Simulation summary

DFT-r2SCAN run on Ti-V-Zn compound Ti₅VZn₄ (space group P4/mmm) finished: titanium 3d density of states at the Fermi energy per eV per titanium atom = 0.61, vanadium 3d density of states at the Fermi energy per eV per vanadium atom = 0.67, zinc 3d density of states at the Fermi energy per eV per zinc atom = 0.007
DFT-r2SCAN run on Sr-Ir-Pd-Al compound SrIrPdAl₂ (space group P4/nmm), Ir-193 Mossbauer data finished: Ir Mössbauer isomer shift with respect to iridium metal = 1.57 mm/s
r2SCAN+rVV10 run on La₃PTe₂ (space group C2/c) finished: ρλ along the worst axis = 31.9 ×10⁻¹⁶ Ω m²
DFT-r2SCAN run on CeSm₅N₆ (cerium samarium nitride) (space group C2/m) finished: average volume per atom = 16 Å³ per atom
r2SCAN+rVV10 run on Sr3Y3MgS8 (space group R-3m) finished: Bader partial charge averaged over Sr sites = 1.48 e, Bader partial charge averaged over Y sites = 1.97 e, Bader partial charge averaged over Mg sites = 1.71 e, Bader partial charge averaged over S sites = -1.51 e
DFT-r2SCAN run on Rh₂SnSb (rhodium tin antimonide) (space group P2₁/m) finished: rhodium 4d density of states at the Fermi energy per eV per rhodium atom = 0.18, tin 5s density of states at the Fermi energy per eV per tin atom = 0.019, tin 5p density of states at the Fermi energy per eV per tin atom = 0.14, antimony 5s density of states at the Fermi energy per eV per antimony atom = 0.029, antimony 5p density of states at the Fermi energy per eV per antimony atom = 0.13
r2SCAN+U run on Rb₄CuCo₂O₇ (rubidium copper cobalt oxide) (space group P1̄) finished: energy separation to the next valence band of the same spin = 0.48 eV
DFT-r2SCAN run on YRh4Ga6 (space group P-6m2) finished: reflectivity for light of wavelength 450 nm = 56 %, reflectivity for light of wavelength 550 nm = 54 %, reflectivity for light of wavelength 633 nm = 60 %, reflectivity for light of wavelength 650 nm = 60 %
DFT-r2SCAN run on Pd5Pt2Zn4 (space group C2/m) finished: calculated E_g (with SOC) = 0.00 eV
r2SCAN + spin-orbit coupling run on Ba₆Bi₂Al₁₂O₂₇ (barium bismuth aluminum oxide) (space group R3) finished: r2SCAN E_g w/ SOC = 3.39 eV
DFT-r2SCAN run on Sr-Zn-In compound SrZn₂In₅ (space group Immm) finished: Im ε_inter at ħω = 3 eV = 11, Im ε_inter at ħω = 5 eV = 2.2
r2SCAN+rVV10 run on Cs₂Mg₂InCl₇ (cesium magnesium indium chloride) (space group I4/mmm) finished: Bader partial charge averaged over Cs sites = 0.86 e, Bader partial charge averaged over Mg sites = 1.75 e, Bader partial charge averaged over In sites = 0.84 e, Bader partial charge averaged over Cl sites = -0.87 e